A random distribution of Cl on the Rh sublattice of Rh-Al compound RhAl (space group Pm-3m) (Rh-site fraction 24%, overall site fraction 11.8/100) was studied in DFT-PBEsol (remark: the lattice partly rebuilt itself on relaxing; a cell changed shape, which a film might not allow; not fully relaxed), where its shortest distance from Cl to the nearest Cl equals 2.69 Å, its shortest distance from Cl to the nearest Rh equals 2.32 Å, its shortest distance from Cl to the nearest Al equals 2.21 Å, its shortest distance from Rh to the nearest Rh equals 2.75 Å, its shortest distance from Rh to the nearest Al equals 2.33 Å and its shortest distance from Al to the nearest Al equals 2.56 Å.